K₂TlPdF₆ (space group C2/m) by r²SCAN -> nearest-neighbour bond length d(Pd–F) 1.97 angstrom, nearest-neighbour bond length d(Tl–F) 2.63 angstrom, nearest-neighbour bond length d(K–F) 2.65 angstrom
MoFeGe (space group F4̄3m) by r²SCAN -> nearest-neighbour bond length d(Fe–Ge) 2.42 angstrom, nearest-neighbour bond length d(Mo–Fe) 2.42 angstrom
Nb₁₂Sn₃Sb (space group Pmmm) by r²SCAN -> distance between nearest niobium atoms 2.61 angstrom, nearest-neighbour bond length d(Nb–Sb) 2.95 angstrom, nearest-neighbour bond length d(Nb–Sn) 2.96 angstrom
TlAu(IO₃)₄ (space group C2) by r²SCAN -> nearest-neighbour bond length d(I–O) 1.80 angstrom, nearest-neighbour bond length d(Au–O) 1.98 angstrom, nearest-neighbour bond length d(Tl–O) 2.81 angstrom
MnNiPdPt (space group Pmmm) by r²SCAN -> nearest-neighbour bond length d(Mn–Pd) 2.67 angstrom, nearest-neighbour bond length d(Ni–Pt) 2.67 angstrom
RbLi₂TeI (space group I4mm) by r2SCAN+rVV10 -> nearest-neighbour bond length d(Li–Te) 2.70 angstrom, nearest-neighbour bond length d(Li–I) 2.89 angstrom, nearest-neighbour bond length d(Rb–Te) 3.77 angstrom
C28H32ClCuN8S4 (space group I-4) by r2SCAN+rVV10 -> nearest-neighbour bond length d(N–H) 1.01 angstrom, nearest-neighbour bond length d(H–C) 1.08 angstrom, nearest-neighbour bond length d(N–C) 1.33 angstrom, distance between nearest carbon atoms 1.39 angstrom, nearest-neighbour bond length d(C–S) 1.72 angstrom, nearest-neighbour bond length d(H–Cl) 2.11 angstrom
Tm₂GeI₂ (space group R3̄m) by r2SCAN+rVV10 -> nearest-neighbour bond length d(Tm–Ge) 2.83 angstrom, nearest-neighbour bond length d(Tm–I) 3.10 angstrom